First-principles data

When Ge replacing Si at an edge-type threading dislocation with an a-type Burgers vector in silicon carbide [P6₃mc, #186] (4H form, slip vector 1/3⟨11-20⟩ on (1-100), line sense along [0001], best core structure found by energy, defect repeat distance along the line 10.1 Å) is calculated with HSE06 on r²SCAN geometries (remark: the same calculation in r2SCAN missed its lab check in Si; may not be converged with the cell's size; a better reconstructed core would probably bind less), the binding energy to the dislocation (positive if they attract, Fermi level 0.97 eV above the valence band) is 0.68 eV and the binding energy to the dislocation (positive if they attract, Fermi level 1.89 eV above the valence band) is 0.88 eV.
We ran r2SCAN on Si replacing P at a full screw dislocation in indium phosphide [F-43m, #216] (Burgers vector 1/2⟨110⟩, line along ⟨110⟩, core structure: glide set, reconstructed with a double period, one defect per 16.7 Å of line) (remark: this method missed its lab check in Si; the core shifts or is rebuilt, so it depends on the defects' spacing) and found that its binding energy to the dislocation (positive if they attract, Fermi level at mid-gap, charge +1 at the core and -1 in the bulk) is 0.70 eV, its binding energy to the dislocation (positive if they attract, charge 0) is 0.85 eV and its binding energy to the dislocation (positive if they attract, charge -1) is 0.65 eV.
When the As vacancy at the Ga core of the Lomer dislocation in gallium arsenide [F-43m, #216] (Burgers vector 1/2⟨110⟩, line along ⟨110⟩, glide plane (001), core structure: 5/7 ring, one defect per 16.0 Å of line) is calculated with HSE06 on r²SCAN geometries (remark: the same calculation in r2SCAN missed its lab check in Si; may be much too strong, as the cell's other dislocations add to the shear; includes the potential of a charged line, which depends on the cell; the crystal between the cell's cores is strongly sheared), the binding energy to the dislocation (positive if they attract, charge +1) is 2.32 eV.
We ran dielectric-dependent r²SCAN hybrid on r²SCAN geometries on Si-site Ir impurity at the 30-degree Shockley partial dislocation in silicon [Fd-3m, #227] (Burgers vector 1/6⟨112⟩, line along ⟨110⟩, glide plane (111), core structure: glide set, with its core atoms paired along the line, one defect per 15.4 Å of line) (remark: the same calculation in r2SCAN missed its lab check) and found that its binding energy to the dislocation (positive if they attract, Fermi level at mid-gap, charge -1 at the core and +1 in the bulk) is 0.60 eV.
When interstitial C at the perfect screw dislocation in Ge [Fd-3m] (Burgers vector 1/2⟨110⟩, line along ⟨110⟩, core structure: glide set, reconstructed with a double period, one defect per 16.1 Å of line) is calculated with HSE06 on r²SCAN geometries (remark: the same calculation in r2SCAN missed its lab check in Si; an electronic state is unsure), the binding energy to the dislocation (positive if they attract, charge 0) is 2.44 eV.
When S on Zn's site at the S core of the 30° Shockley partial in ZnS [F-43m] (Burgers vector 1/6⟨112⟩, line along ⟨110⟩, glide plane (111), core structure: glide set, unreconstructed, one defect per 15.2 Å of line) is calculated with r2SCAN (remark: this method missed its lab check in Si; the clean core has a lower form, which was corrected for; the core shifts or is rebuilt, so it depends on the defects' spacing), the binding energy to the dislocation (positive if they attract, Fermi level 0.99 eV above the valence band) is 1.34 eV and the binding energy to the dislocation (positive if they attract, Fermi level 2.47 eV above the valence band) is 0.34 eV.
We ran r2SCAN on Sb-site S at the 30° Al-core Shockley partial in aluminum antimonide [F-43m, #216] (Burgers vector 1/6⟨112⟩, line along ⟨110⟩, glide plane (111), core structure: glide set, with its core atoms paired along the line, one defect per 17.5 Å of line) (remark: this method missed its lab check in Si; includes the potential of a charged line, which depends on the cell) and found that its binding energy to the dislocation (positive if they attract, charge +1) is 0.60 eV.